Calculated properties

Calculations on Si on C's site next to a vacancy of C in 4H-SiC (P63mc) (in its lowest form at each charge) with HSE06 (remark: its two charges lie on unlike sites or axes; not checked against measurements) yield an E(0/+) - E_VBM of 1.36 eV, a ∂(ε(+1/0) − E_VBM)/∂P of -4 meV/GPa and a rate of change with pressure of E_C − E_T for the (+1/0) level of 6 meV/GPa.

Calculations on a single interstitial Co atom in a-Zn2SiO4 (charge +3, mean over cells' lowest sites) with r2SCAN (remark: this method missed its lab check; a learned potential made the glass) yield a shortest interatomic distance from Co of 1.79 angstrom.

Calculations on crystalline silicon (Fd-3m) doped to 1.5×10²¹ cm⁻³ with substitutional zinc (3.12 atomic percent) (periodic array of neutral dopants, at the undoped r2SCAN lattice, no spin-orbit coupling) with LAK on r2SCAN geometries (remark: not checked against measurements) yield a shift of the valence band maximum on doping, referenced to the host atomic cores of 0.488 eV, a remaining spectral weight at the top of the valence band of 75 %, an atom-projected weight of Zn at the valence band edge E_V of 12 %, a CBM shift upon doping, with host-core alignment of 0.177 eV, a band-unfolding weight of the CBM state of 97 % and a percentage contribution of zinc to the conduction band minimum (CBM) of 2.4 %.

Calculations on a C atom (in CO; bonded to O, and to 3 Co of the surface) of reacted COS (split into CO (on Co) and S (on Co)) on bare Co(0001) surface (coverage 1.19 per nm²) with r2SCAN on r2SCAN+rVV10 geometries (remark: other products may be lower) yield a ground-state q_Bader(C) of 0.59 e, a final-state Bader charge of C, including the core-hole charge of -0.07 e, a spin magnetic moment localised on the carbon site in the ground state (GS) of -0.05 μB, an on-site spin magnetic moment μ_s of C (XPS final state, with core hole) of -0.14 μB and an adsorbate Bader electron gain in the core-hole state (overstates charge transfer) of 1.11.

With RPBE on rescaled r2SCAN geometries, we obtain for a free-standing 1.27 nm thick (10-10) film of Ti (P63/mmc) (10 atomic layers, both faces Ti-terminated and cut 0.85 Å above the next layer) (remark: not checked against measurements) an energy ΔE above the bulk crystalline phase (T = 0 K) of 0.325 eV per atom and a (E − E_bulk)/A at 0 K (A the nominal surface area) of 1.87 J m⁻².

Calculations on the Zn-F complex formed by replacing two Cu atoms with one Zn and one F in Cu (Fm-3m) (108-site supercell, 3.94 Å apart, on lattice sites 3.57 Å apart, sharing no host neighbours) with PBEsol on rescaled r2SCAN geometries (remark: the same calculation in r2SCAN missed its lab check on indium's pairs in Cu and Ag) yield an E_b (positive if bound) of 0.006 eV.

With r2SCAN, we obtain for interstitial O in NbSi2 (P6222) (most stable site, O next to 2 Si) an O vibrational energy ħω (lowest of three modes, frozen host lattice) of 39 meV, an energy quantum of the second-highest of the three localised oxygen vibrations with the host held fixed of 41 meV and a highest vibrational mode energy ħω of O (host atoms fixed) of 95 meV.

With rev-vdW-DF2, we obtain for free-standing SnO monolayer with an Al adatom (remark: the same atoms are lower as another defect; depends on the cell's size; not checked against measurements) a binding energy of the free neutral atom to the sheet (positive if bound) of 2.31 eV.

With r2SCAN, we obtain for dissolved Au in MoN (Pnma) (rich limits set by the pure elements or spontaneous vacancies, ignoring other compounds) (remark: not checked against measurements; the perfect host can distort, which makes this less sure; this route is in doubt) a Q_int (equilibrium, Mo-rich, from the most stable site) of 7.80 eV and a Q_int (equilibrium, N-rich, from the most stable site) of 8.83 eV.

Calculations on the band of the rock of CH3 bonded to C (mixed with the skeletal bend at N bonded to two C and Ru; the 5th highest in wavenumber of 5 such; one mode per cell) at the reacting site after the step SiH3(NiPr2) → SiH3* + NiPr2* on pristine Ru(0001) (1.0 nm² cell) with rev-vdW-DF2 (remark: such values missed their lab check in r2SCAN+rVV10; the product may have lower forms) yield a harmonic frequency of 435 1/cm.

Calculations on a single Co adatom on Mo(110) under 1.5% of biaxial tension with r2SCAN+rVV10 (remark: functionals disagree on its spin) yield an adatom–Mo bond length (shortest) at the most stable site of 2.38 angstrom, a vertical distance above the outermost atom of the clean surface, at the minimum-energy site of 1.74 angstrom, a Bader charge at the most stable site of -0.29 e and a magnitude of the Hirshfeld atomic spin population N↑ − N↓ of the adatom at the minimum-energy site of 1.98 μB.

With LC-ωPBE-D3(BJ)/SMD//B3LYP-D4, we obtain for the aqueous cleavage of the Si-O bond of Si(OSiH3)2(CH3)-OSiH3 (a cluster model of a low-k organosilicate) by HF with H3O⁺ (3 further explicit waters, etchant at 1 mol/L, its parts already together, associative path) (remark: this method missed its lab check) a free energy of the pre-reaction complex with respect to the isolated reactants at 25 °C of 31.3 kJ/mol, a Gibbs free energy of the first transition state (Si-F bond formation and 2 H transfers) relative to the separated reactants at 25 °C of 89.2 kJ/mol, a Gibbs energy change from the separated reactants to the first intermediate (adduct) at 25 °C of 87.4 kJ/mol, a ΔG(IM2) relative to isolated reactants (adduct, T = 25 °C) of 62.4 kJ/mol and a G(product complex) − G(separated reactants) at 25 °C of 26.8 kJ/mol.